| crystal | symmetry | system | method | result | expt. |
|---|---|---|---|---|---|
| PtCo3SiGe3 | Pm | - | MACE-MPA-0 (machine-learned potential) | formation energy per atom -0.4 eV/atom | - |
| LiFeP | P4/nmm, #129 | - | PBE | average volume per atom 13 Å3/atom | - |
| MgCdSc4O8 | F-43m, #216 | - | PBEsol | density 4.242 g/cc; mean nearest-neighbour distance 2.085 Å; cell length a 8.862 Å; mean bond length between the Sc site and its 6 nearest neighbours 2.112 Å | - |
| La3Sc3Zn2C2 | P-4m2 | - | PBEsol | average DOS within approximately ±0.2 eV of the Fermi level 0.877 states/eV per atom | - |
| Ba3Fe2O5S | P4/mmm, #123 | - | PBEsol | average volume per atom 16 Å3/atom | - |
| Pb3HfNb2O9 | Cmmm, #65 | +2% biaxial strain in the (100) plane | WC | average DOS within approximately ±0.4 eV of the Fermi level 0.313 states/eV per atom; E_strained − E_unstrained 7.434 meV per atom; average in-plane normal stress (+ tensile, − compressive) 4.402 GPa | - |
| HfNb2MoN4 | P2/m, #10 | - | PBEsol | mean bond length between the Hf site and its 6 nearest neighbours 2.241 Å | - |
| corundum-type indium(III) oxide | - | - | HSE06@PBE | computed energy band gap 2.4 eV | optical gap 3.7 eV (corundum (α)) |
| face-centered cubic cobalt | - | -1.2% biaxial strain in the (001) plane | PW91 | net spin moment 1.7 Bohr magnetons per atom | unstrained Co (close-packed cubic, Fm-3m): saturation moment per atom 1.7 μB |
| wurtzite aluminum antimonide | P6_3mc, #186 | -2.25% biaxial strain in the (10-10) plane | HSE06@PBE | computed energy band gap 1.3 eV | unstrained AlSb (phase not stated): band gap 1.6 eV (indirect, approximate absorption edge, optical absorption) |
| WHfS4 | P-3m1, #164 | - | rev-vdW-DF2 | average volume per atom 20 Å3/atom | - |
| magnesium germanium nitride | R3m, #160 | -0.75% biaxial strain in the (0001) plane | PBEsol | cell length a 3.176 Å; unit cell dimension c 16.25 Å; density 4.387 g/cc; mean nearest-neighbour distance 1.870 Å; shortest center-to-vertex distance in the Mg coordination polyhedron 1.984 Å; distance from magnesium to the furthest atom in its first coordination sphere 2.141 Å | unstrained MgGeN2 (Pna21): density 4.41 g/cm³ (X-ray density, X-ray powder diffraction) |